Calculated properties

Formula & Space group & System & Theory & Local magnetic moment on Ag [μB] \\
\hline
cubic Ni & Fm$\bar{3}$m & solute Ag on the (111) surface, (332) vicinal, no reconstruction, step B (close-packed, triangular microfacet), 11.3 Å terraces, Ag_ad on the terrace (fcc hollow), 1 Ag/7.3 Å of step & PBEsol & 0.0 \\